First-principles data

Q: What does PBEsol give for Ca3PbTe4 [Pm-3m, No. 221]?
A: The energy of formation is -1.3 eV/atom.

Q: What does PBEsol give for ZrTi3N4 [Pm-3m, No. 221]?
A: The energy of formation is -1.9 eV/atom.

Measurements on TiS2 (A (low-temperature solid), P-3m1) find a formation enthalpy of -407.1 kJ/mol (298 K).
Q: What does LDA give for TiS2 [I41/amd] (remark: doubtful: it includes the strain energy of another functional's geometry)?
A: The energy of formation is -1.3 eV/atom.

Task: estimate the r2SCAN result for Rh2CuAl [Pmm2, No. 25].
Answer: energy of formation -0.4 eV/atom

Q: What does PBE+rVV10L give for AlBNAs [R3m, No. 160]?
A: The energy of formation is -0.6 eV/atom.

Task: estimate the optB88-vdW result for NaAlGe [P4/nmm, No. 129].
Answer: energy of formation -0.3 eV/atom

Experimentally, ZrB2 (P6/mmm) has a formation enthalpy of -322.59 kJ/mol (298 K).
Q: What does PBEsol give for AlB2-type ZrB2 [P6/mmm]?
A: The energy of formation is -1.1 eV/atom.

Task: estimate the PBE result for La3ZnAg2 [P-3m1] (remark: doubtful: it includes the strain energy of another functional's geometry).
Answer: energy of formation -0.2 eV/atom

Q: What does PBE give for AlBP2 [P3m1, No. 156]?
A: The energy of formation is -0.2 eV/atom.

Task: estimate the PBE result for HfZr2NbN4 [I-4m2, No. 119] (remark: doubtful: it includes the strain energy of another functional's geometry).
Answer: energy of formation -1.5 eV/atom

Q: What does r2SCAN give for Al3N2P [Imm2, No. 44]?
A: The energy of formation is -1.2 eV/atom.

Task: estimate the PBEsol result for TaWN [P3m1, No. 156].
Answer: energy of formation -0.5 eV/atom

Q: What does PBEsol give for LuNbO4 [I41/amd] (remark: doubtful)?
A: The energy of formation is -3.1 eV/atom.

Q: What does PBEsol give for NiCoSi2 [P4/mmm, No. 123]?
A: The energy of formation is -0.5 eV/atom.

Measurements on CaSn (Cmcm) find a formation enthalpy of -38 kcal/mol (298 K).
Q: What does PBEsol give for CaSn [Cmcm]?
A: The energy of formation is -0.7 eV/atom.

Task: estimate the LDA result for In2AlPAs2 [I-4m2].
Answer: energy of formation -0.3 eV/atom

Task: estimate the PBE result for MAX-phase Nb2CGa.
Answer: energy of formation -0.6 eV/atom

Q: What does optB88-vdW give for SnSi3 [P-4m2, No. 115]?
A: The energy of formation is 0.1 eV/atom.

Task: estimate the PET-OMAD-S (machine-learned potential) result for K4ZnAs2 [R-3m, No. 166].
Answer: energy of formation -0.4 eV/atom

Q: What does SevenNet-l3i5 (machine-learned potential) give for L12 Pd3Pt [Pm-3m, No. 221]?
A: The energy of formation is 0.0 eV/atom.

Task: estimate the r2SCAN result for WAlN2 [P3m1, No. 156].
Answer: energy of formation -0.7 eV/atom

Experimentally, ScB2 (P6/mmm) has a formation enthalpy of -307 kJ/mol (AlB2 type, solution calorimetry).
Task: estimate the revPBE result for AlB2-type scandium diboride.
Answer: energy of formation -0.8 eV/atom

Q: What does PET-MAD-S 1.6 (machine-learned potential) give for Ta2AsP [P-6m2, No. 187]?
A: The energy of formation is -0.8 eV/atom.

Q: What does r2SCAN+SOC give for AgCuTi2 [P3m1, No. 156] (remark: doubtful: it includes the strain energy of another functional's geometry)?
A: The energy of formation is 0.1 eV/atom.